Simulation summary

According to HSE06, orthorhombic RbSnSb (Imm2) has a calculated lowest direct bandgap of 0.98 eV.
According to HSE06, orthorhombic Rb2PtAs2 (Cmcm) has a calculated lowest direct bandgap of 1.91 eV.
According to r²SCAN+rVV10, CsAgAt2 (Cmcm) has a calculated lowest direct bandgap of 2.14 eV.
According to r²SCAN+U, AcBi3Fe4O12 (Pm) has a calculated lowest direct bandgap of 2.45 eV.
At the r2SCAN level, monoclinic LaBiIrO6 (Pc) shows a calculated lowest direct bandgap of 0.91 eV.
At the HSE06 level, trigonal K2Li3In3O7 (P31m) shows a calculated lowest direct bandgap of 3.56 eV.
According to HSE06, monoclinic CsBiHg2Br6 (Pc) has a calculated lowest direct bandgap of 3.01 eV.
According to HSE06, rhombohedral Ba2Be2HfO6 (R-3m) has a calculated lowest direct bandgap of 6.31 eV.
At the HSE06 level, B1 lithium chloride shows a calculated lowest direct bandgap of 7.78 eV, a density of 2.11 g cm⁻³ and a formation energy ΔE_cp relative to the most competing phases of 23 meV atom⁻¹. In the lab, it shows a band gap of 9.5 eV (NaCl structure, approximate value) and a density of 2.068 g/cm³ (rock salt, 295 K, X-ray density).
At the HSE06 level, Nowotny–Juza LiMgAs shows a calculated lowest direct bandgap of 2.50 eV, a density of 3.01 g cm⁻³ and a formation energy ΔE_cp relative to the most competing phases of -86 meV atom⁻¹.
At the HSE06 level, PbCdTeO6 (P312) shows a calculated lowest direct bandgap of 2.53 eV.
According to HSE06, hexagonal CaCO3 (calcium carbonate) (P-62c) has a calculated lowest direct bandgap of 6.58 eV.
According to HSE06, orthorhombic ScNp2O6 (Immm) has a calculated lowest direct bandgap of 1.69 eV.
At the r²SCAN+U level, rhombohedral VReCl6 (R-3) shows a calculated lowest direct bandgap of 1.21 eV.
At the PBE level, rhombohedral KNdTe2 (R-3m) (remark: 4f levels left out) shows a calculated lowest direct bandgap of 1.98 eV.
According to HSE06, tetragonal MgZrN2 (I4_1/amd) has a calculated lowest direct bandgap of 1.59 eV.
At the r²SCAN+U level, hexagonal FeV3O9 (P6_3/m) shows a calculated lowest direct bandgap of 2.64 eV.
At the r²SCAN0 level, tetragonal LiBF4 (lithium tetrafluoroborate) (I-42m) shows a calculated lowest direct bandgap of 12.89 eV, a density of 2.54 g cm⁻³ and a formation energy ΔE_cp relative to the most competing phases of 33 meV atom⁻¹. Experiment gives LiBF4 (P3121) a density of 1.967 g/cm³.
At the HSE06 level, Tl4Pb3Te2Se3 (R-3m) shows a calculated lowest direct bandgap of 0.81 eV.
According to HSEsol, orthorhombic Cs2SiAs2 (Ibam) has a calculated lowest direct bandgap of 2.18 eV and a density of 4.25 g cm⁻³.
According to r²SCAN+U, monoclinic MnSbO4 (P2_1/c) has a calculated lowest direct bandgap of 0.87 eV.
At the HSE06 level, AgP2 (P21/c) shows a calculated lowest direct bandgap of 1.35 eV.
At the HSE06 level, CsRbO (Pnma) shows a calculated lowest direct bandgap of 3.46 eV.
At the HSEsol level, monoclinic KAlS2 (C2/c) shows a calculated lowest direct bandgap of 4.45 eV, a density of 2.24 g cm⁻³ and a formation energy ΔE_cp relative to the most competing phases of -103 meV atom⁻¹.